Computed values

Task: estimate the r²SCAN+rVV10//rev-vdW-DF2 result for solid Li4Rb4(OtBu)8 (molecular solid, space group P21, 2 formula units in the primitive cell) (remark: the same calculation in rev-vdW-DF2 missed its lab check on differences between like compounds).
Answer: static sublimation energy (no vibrations) 174.1 kJ/mol and sublimation enthalpy at 298 K (estimated as the static energy minus 2RT) 169.1 kJ/mol

Task: estimate the PBEsol on HSE06 geometries result for an O self-interstitial next to Hf-site Si in ordered Hf0.5Zr0.5O2 (space group Pc) (polar orthorhombic phase, Hf and Zr in alternate (001) planes, charge -1, spin 1/2, about C1 symmetry, nucleus: O with 2 Zr at 2.03 to 2.18 Å and 1 Hf at 2.12 Å, 4.57 Å from the atom with the most spin) (remark: this charge is never the stable one).
Answer: isotropic ¹⁷O hyperfine coupling a -3.96 MHz, axial ¹⁷O hyperfine coupling b (A∥ = a + 2b) -4.27 MHz, quadrupole coupling eQVzz/h of ¹⁷O 1.20 MHz and net spin on the atom (in its Voronoi cell) 0.026 electrons

Q: What does PBEsol give for lanthanum and niobium co-doped HfO2, antipolar orthorhombic phase (Pbca), at 6.25% and 6.25% of cation sites, respectively (epitaxially strained to the (001) plane of the polar phase at +2% biaxial strain, in its own lowest-energy orientation, single Hf28La2Nb2O64 SQS) (remark: not checked against measurements)?
A: The energy relative to the polar Pca21 film is -15.7 meV per formula unit.

Q: What does ωB97M-V/SMD//B3LYP-D4 give for the second transition state for Si–N bond breaking in aqueous SiCN etching by H2O with the aid of NH3 (cluster model Si(CH2SiH3)(OH)2-NHSiH3) (3 further explicit waters, etchant at 1 mol/L, associative path; at this point: H transfer)?
A: The Si-N Wiberg bond order (bond to the leaving group) is 0.49, the intrinsic atomic orbital charge on the central Si is 1.73 e and the intrinsic atomic orbital charge on the leaving N is -1.07 e.